Calculated properties

Calculations on the reaction WF6* + AlH2* → WF5* + AlH2F* on W(110) with harmonic transition-state theory on rev-vdW-DF2 (remark: this method missed its lab check on barriers; an adsorbed state has a lower form, perhaps behind a barrier; the path may rise further; only an estimate, as no saddle converged) yield a log10 of the forward rate constant in s⁻¹ at 200 °C, per site at unit coverages of 1.9, a log10 of the forward rate constant in s⁻¹ at 300 °C, per site at unit coverages of 3.7 and a log10 of the forward rate constant in s⁻¹ at 400 °C, per site at unit coverages of 5.0. Calculations on Ir_Si in Mo3Si(110) (Si-terminated, top-plane site) with BEEF-vdW on rescaled rev-vdW-DF2 geometries (remark: the same calculation in rev-vdW-DF2 missed its lab check on pure metals) yield a substitution energy E_sub (Ir on the Si site, elemental solid reference states) of 1.69 eV and a segregation energy relative to the equivalent site 3.2 Å below the surface (negative if this site is favored) of 0.62 eV. Calculations on an adsorbed Au monomer at a type-B step (triangular microfacet) on Mg(0001) with transition-state theory on r2SCAN+rVV10 (remark: this method missed its lab check on barriers; the adatom is metastable, as it's lower once it enters or rearranges the surface) yield a hopping rate per path for step descent at 25 °C of 830000 s⁻¹, a hopping rate per path for step descent at 100 °C of 1.5e+07 s⁻¹, a hopping rate per path for step descent at 250 °C of 4.2e+08 s⁻¹ and a hopping rate per path for step descent at 400 °C of 2.6e+09 s⁻¹. With r2SCAN ΔSCF on r2SCAN+rVV10 geometries, we obtain for a Zn atom (in C2H5Zn; bonded to C, and to Ge of the surface) of reacted ZnEt2 (split into C2H5Zn (on Ge) and C2H5 (on Si)) on p(2×2) asymmetric-dimer phase of clean Si0.5Ge0.5(100) (coverage 0.82 per nm²) (remark: not checked against measurements; one random arrangement of the alloy; other products may be lower) a Zn 2p3/2 CLS relative to Zn with 2 C neighbors in gaseous Zn(C2H5)2 of -0.95 eV, an initial-state part of the Zn 2p3/2 shift (relative to Zn bonded to 2 C in gaseous ZnEt2) of 1.15 eV and a final-state (screening) part of the Zn 2p3/2 shift (relative to Zn bonded to 2 C in gaseous ZnEt2) of -2.10 eV. Calculations on Mg/Sn co-doped zinc-blende GaN (25% Mg and 25% Sn, as fractions of cation sites) (stress-free, one quasi-random Ga24Mg12Sn12N48 cell) with r2SCAN+rVV10 yield a crystal volume per cation-sublattice site of 25.11 Å3. With DFT-HSE06, we obtain for a B interstitial in sinoite (Si2N2O) (in the lowest form on its migration path) (remark: a rival form or path lies close; not checked against measurements) a trace of the relaxation volume tensor for q = +3, E_F at the VBM of -5.5 Å3 and a charge-state +3 relaxation volume, Fermi level pinned to the conduction band edge of 22.3 Å3. Calculations on an O atom (neighbours Ga at 1.79 Å (which has 3 O), Ga at 1.82 Å (4 O), Zn at 2.08 Å (5 O); 3.11 Å from the defect) at an O vacancy with one H 2.2 Å away (charge 0; as H on metal; the missing O was bonded to 2 Ga and 1 Zn; the metals nearest to the vacant site are Ga at 1.8 Å, Ga at 2.0 Å, Zn at 2.4 Å, Ga at 3.1 Å and Ga at 3.1 Å) in amorphous GaZnO_x (Ga/Zn = 5/1) with DFT-r2SCAN (remark: a learned potential made the glass; this form is never the stable one in HSE06) yield a l = 0 component of the spin population in the atom's PAW augmentation sphere of 0.001 electrons and a l = 1 projected spin population in the atom's PAW augmentation sphere of 0.062 electrons. Calculations on Ge–Si bond oxidation in GeH(SiH3)2-SiH3 (SiGe cluster model) by aqueous H2SO5 (3 further explicit waters, etchant at 1 mol/L, its parts already together, one-step oxidation) with B3LYP-D4/C-PCM (remark: this method missed its lab check; ωB97M-V's barriers for Ge and SiGe are far above those from measured etch rates) yield a G(top) − G(bottom) at 25 °C for the two points that set the ωB97M-V barrier of 106.7 kJ/mol. Calculations on the band of the bend of OH bonded to two Al (the 2nd highest in wavenumber of 3 such; 2 modes per cell) at the reacting site before the step O-H* + Si(nPr)Cl3 → O-Si(nPr)Cl2* + HCl on hydroxylated α-Al2O3(0001) (15.3 bridging OH/nm²) (1.4 nm² cell) with rev-vdW-DF2 (remark: such values missed their lab check in r2SCAN+rVV10; less sure, as it couples to atoms that were held) yield an intensity-weighted average harmonic wavenumber of 791 cm⁻¹. Calculations on As substituting for Si at the Σ3 (112)[1-10] symmetric tilt grain boundary in diamond-cubic Si (substituting on the most open Si site, charge 0, one solute atom per 1.45 nm²) with DFT-r2SCAN (remark: not checked against measurements; a carrier is delocalized, so it depends on the cell's size) yield a segregation energy relative to a substitutional site in bulk Si (negative = favorable segregation) of 0.04 eV. With DFT-r2SCAN, we obtain for Pt diffusing by the vacancy mechanism in NbSi2 (space group P6222) (on Si's site, paired with a vacancy of Si) (remark: not checked against measurements) a solute–vacancy binding energy (positive = attractive) of 0.52 eV. Calculations on gaseous SiF3(acac) (name: (acetylacetonato)trifluorosilane) with binary-encounter-Bethe (BEB) theory on G0W0 levels//ωB97X-D3(BJ) (remark: not checked against measurements) yield an electron-impact total ionization cross section (TICS) at 100 eV of 19.9 Å², an electron-impact total ionization cross section (TICS) at 200 eV of 17.0 Å², an electron-impact total ionization cross section (TICS) at 500 eV of 10.6 Å² and an electron-impact total ionization cross section (TICS) at 1000 eV of 6.61 Å². Calculations on Al(CH3)I2(ads) → Al(CH3)I(ads) + I(ads) on Al/Cu-terminated θ-CuAl2(101) with r2SCAN+rVV10//rev-vdW-DF2 (remark: the same calculation in rev-vdW-DF2 missed its lab check; the saddle has no imaginary mode on a rigid slab; the saddle is mainly another motion than the bond's breaking) yield an E_a from the adsorbed reactant of 0.00 eV and an E_TS relative to the gas-phase reactant of -1.87 eV. Calculations on a surface O atom (bonded to 2 In, and to C of the adsorbate; 0.7 Å below the adsorbate-free surface's top heavy atom) beside intact adsorbed HCOOH on hydroxylated (111) surface of bixbyite-type In2O3 with a bridging OH coverage of 3.4 nm⁻² (coverage 0.56 per nm²) with HSE06 ΔSCF on r2SCAN+rVV10 geometries (remark: at best metastable, as a reacted form is lower) yield an O 1s BE (vs. E_vac of the adsorbate-free surface, one-point calibration to experiment) of 535.24 eV and an O 1s BE shift from the substrate signal of 1.42 eV. Calculations on cubic SrTiO3 (Pm-3m) doped with Zr on 3.7% of the Ti sites (6.2×10²⁰ cm⁻³) (periodic array of neutral dopants, at the undoped r2SCAN lattice, no spin-orbit coupling) with TASK on r2SCAN geometries (remark: not checked against measurements; forms that distort the whole host were lower) yield a number of free carriers per dopant atom in the host bands of 0.00. With DFT-PBEsol, we obtain for the band of the free N-H stretch of hydrogen-bonded NH2 bonded to Hf and Si (the higher in wavenumber of 2 such; one mode per cell) at the reacting site after the step N-HfCl(NH2)2* + NH3 → N-Hf(NH2)3* + HCl (earlier: HfCl4 binds at N-H and loses Cl as HCl, then NH3 replaces the grafted group's Cl with NH2, releasing HCl (twice)) on β-Si3N4(0001) with 6.0 NH2 and 6.0 NH per nm² (1.5 nm² cell) (remark: not checked against measurements; the product may have lower forms) an out-of-plane IR intensity per cell of 3.1 km/mol.